DFT results

With SevenNet-0 (machine-learned potential), we obtain for vanadium tantalum niobium nitride (VTaNb2N4) (space group P4/mmm, No. 123) a bulk modulus of 201 GPa.
Calculations on WMo3Se8 (space group Pmm2) with r2SCAN+rVV10 (remark: doubtful: two programs disagree under rev-vdW-DF2) yield a hole mass (harmonic mean over directions) of 0.915 m_e.
With GGA-PBE, we obtain for lead germanide (PbGe2) (space group P-6m2, No. 187) a density of states within about 0.4 eV of the Fermi level of 0.231 states/eV per atom.
Calculations on KInP2S7 (space group C2, No. 5) (-3% biaxial strain in the (010) plane) with GGA-PBEsol yield a calculated smallest direct gap of 2.069 eV.
With r2SCAN meta-GGA, we obtain for FeCoNi2 intermetallic (space group R-3m, No. 166) (-1.5% biaxial strain in the (0001) plane, other dimensions held) a calculated band gap of 0.0 eV.
With r2SCAN meta-GGA, we obtain for WGeSi (space group C2/m, No. 12) a density of states within about 0.4 eV of the Fermi level of 0.153 states/eV per atom.
Calculations on barium aluminum hafnium oxide (BaAl2HfO6) (space group P4/mmm, No. 123) with optB88-vdW yield a calculated band gap of 2.1 eV.
With r2SCAN+rVV10, we obtain for WMoS2Se2 (space group Cm) (+0.75% biaxial strain in the (100) plane) a hole mass (harmonic mean over directions) of 0.741 m_e.
With GGA-PBEsol, we obtain for InY6Li intermetallic (space group P-6m2, No. 187) a density of states within about 0.2 eV of the Fermi level of 1.403 states/eV per atom.
With HSEsol, we obtain for tin(IV) sulfide (space group Fd-3m, No. 227) (+2% uniaxial strain along [110], other dimensions held) a calculated smallest direct gap of 2.028 eV. Experiment gives unstrained SnS2 (CdI2 type, P-3m1) a smallest direct gap of 2.88 eV (single crystal, forbidden direct transitions, optical absorption).
With LDA (VWN), we obtain for NbCo (space group P-6m2) a density of states within about 0.2 eV of the Fermi level of 1.339 states/eV per atom, a mean Fermi velocity of 3.184 10⁵ m/s, a spin polarisation near the Fermi level of -6.83 % and a largest spin moment on one atom of 0.569 μB.
With GLLB-SC, we obtain for cadmium mercury sulfide (Cd5HgS6) (space group Cm, No. 8) an electron effective mass of 0.14 electron masses.